ordered In0.25Ga0.75S in P3m1 | PBE+D3(BJ) | hole mass (harmonic mean over directions) 0.369 m_e | shear modulus (Hill average) 20.66 GPa | Young's modulus (Hill average) 51.22 GPa | elastic constant C11 99.46 GPa | elastic constant C12 28.16 GPa
TiSiC2 in P3m1, (0001) plane strained biaxially by -1.2% | DFT (LDA) | hole mass (harmonic mean over directions) 0.795 m_e | energy relative to the unstrained cell 3.240 meV/atom | mean in-plane stress, positive in tension -3.927 GPa
Ga5NP3As in Imm2 | DFT (r2SCAN) | hole mass (harmonic mean over directions) 0.204 m_e | shear modulus (Hill average) 59.85 GPa | Young's modulus (Hill average) 148.6 GPa | Poisson's ratio (Hill average) 0.242 | Vickers hardness (empirical estimate) 9.037 GPa
Sr3SiSe in P3m1 | DFT (r2SCAN) (remark: doubtful) | hole mass (harmonic mean over directions) 0.607 m_e
Na2SbNbO6 in P4/mmm | DFT (PBE) | hole mass (harmonic mean over directions) 1.570 m_e
BaCaZr2O6 in Amm2 | DFT (PBEsol) (remark: doubtful) | hole mass (harmonic mean over directions) 1.824 m_e
Sr2HfSnO6 in P4/mmm | DFT (PBE) (remark: doubtful) | hole mass (harmonic mean over directions) 1.361 m_e
ordered PbHf0.5Ti0.5O3 in P4/mmm, pressure: 9 GPa | mBJ | hole mass (harmonic mean over directions) 0.512 m_e
La3ScAl2O9 in P4/mmm | DFT (PBEsol) (remark: doubtful) | hole mass (harmonic mean over directions) 0.771 m_e
LiBGeO4 in I-4, (001) plane strained biaxially by +1.2% | r²SCAN+D3(BJ) (remark: doubtful) | hole mass (harmonic mean over directions) 4.233 m_e
SrZrO3 in Pnma, -3% uniaxial strain along [010] | DFT (r2SCAN) (remark: doubtful: two programs disagree under PBEsol) | hole mass (harmonic mean over directions) 4.554 m_e
ordered InP0.5Sb0.5 in P-4m2 | mBJ | hole mass (harmonic mean over directions) 0.115 m_e
ordered AlSe0.75S0.25 in P3m1, (0001) plane strained biaxially by -1.5% | revPBE+D3(BJ) | hole mass (harmonic mean over directions) 0.439 m_e | energy relative to the unstrained cell 4.443 meV/atom | mean in-plane stress, positive in tension -1.938 GPa
ordered Sc0.6In0.2Al0.2N in Cm, in the Sc3GaAlN5 lattice | DFT (PBEsol) | hole mass (harmonic mean over directions) 0.615 m_e
K2Si2O5 in I41/a | DFT (PBEsol) (remark: doubtful) | hole mass (harmonic mean over directions) 5.683 m_e
GaSc2BN4 in Pm, in the GaAl2BN4 lattice | DFT (PBEsol) | hole mass (harmonic mean over directions) 1.363 m_e